First-principles data

According to harmonic transition-state theory on optB88-vdW//rev-vdW-DF2, the surface reaction Ir(cyclo[C(CH2)CHCHCHCH])(cod)(ads) → Ir(cod)(ads) + cyclo[C(CH2)CHCHCHCH](ads) on Ir(100) (cod: 1,5-cyclooctadiene) (remark: the same calculation in rev-vdW-DF2 missed its lab check on barriers; an adsorbate's ring lies on the surface, and has nearly left its metal) has a base-10 logarithm of the forward reaction rate constant in s⁻¹ at 200 °C of 9.0, a base-10 logarithm of the forward reaction rate constant in s⁻¹ at 300 °C of 9.9 and a base-10 logarithm of the forward reaction rate constant in s⁻¹ at 400 °C of 10.5.
At the B3LYP-D4/C-PCM with no outer waters level, [TiF3(OH)(H2O)2]⁻ in aqueous solution (spin-1/2 octahedral complex) shows a shortest titanium–fluorine bond length of 1.906 Å, a d_max(Ti–F) of 1.953 Å, a Ti–O(hydroxo) bond length of 1.972 Å, a shortest bond distance between titanium and an aqua ligand of 2.298 Å and a longest Ti–OH2 bond length of 2.344 Å.
According to r²SCAN, P trapped at a vacancy of Si in NbSi2 (P6222) (P next to 5 Nb and 7 Si, including the vacancy's formation, P taken from PH3 with release of H2, removed Si referred to the pure element) (remark: not checked against measurements) has a heat of solution without zero-point correction of -0.12 eV and a solution energy E_sol including zero-point energy of -0.31 eV.
At the r2SCAN on r2SCAN+rVV10 geometries level, a C atom (in C2H5S; bonded to 3 H and C) of reacted EtSH (split into C2H5S (on Y) and H (on O)) on bare (111) surface of cubic bixbyite Y2O3 (surface concentration Γ = 0.52 nm⁻²) (remark: other products may be lower) shows a Bader effective charge of carbon in the ground state of 0.02 e, a q_Bader(C) with the core hole (hole charge included) of -1.11 e and a ΔN_Bader of the adsorbate (core-hole state minus ground state, overestimates charge transfer) of 0.12.